ZnSiCS [R3m, rhombohedral] | DFT-PBEsol | direction-averaged hole mass m_h (harmonic mean) 0.478 m_0 | G_VRH 84.38 GPa | Young's modulus (Voigt–Reuss–Hill average) 210.1 GPa | elastic stiffness constant C11 266.7 GPa | elastic stiffness constant C12 66.89 GPa
LaLuAl2O6 [Imm2, orthorhombic] | DFT-PBEsol (remark: doubtful) | direction-averaged hole mass m_h (harmonic mean) 0.978 m_0
GeSb2Se4 [R3m, rhombohedral] | revPBE (remark: doubtful: the gap is so narrow that the bands may be inverted) | direction-averaged hole mass m_h (harmonic mean) 0.185 m_0
Sb4Se3Te3 [Pm, monoclinic], isolated sheet, N = 2 layers | DFT-PBE | direction-averaged hole mass m_h (harmonic mean) 0.296 m_0
Al4PSb2As [Cm] | DFT (LDA) | direction-averaged hole mass m_h (harmonic mean) 0.200 m_0
In2Al3P4As [Imm2, orthorhombic] | DFT-PBEsol | direction-averaged hole mass m_h (harmonic mean) 0.384 m_0 | G_VRH 38.60 GPa | Young's modulus (Voigt–Reuss–Hill average) 98.95 GPa
Sc6AlGa3N10 [Amm2, orthorhombic] | mBJ | direction-averaged hole mass m_h (harmonic mean) 0.408 m_0
CaMg3Cl8 [C2/m, monoclinic] | PBE+D3(BJ) | direction-averaged hole mass m_h (harmonic mean) 1.280 m_0 | G_VRH 11.42 GPa | Young's modulus (Voigt–Reuss–Hill average) 28.82 GPa | highest zone-center phonon frequency of the computed cell 336.6 cm⁻¹ | energy relative to the composition-weighted average of MgCl2 and CaCl2 in their P-3m1 forms 18.54 meV/atom | ν_H 0.262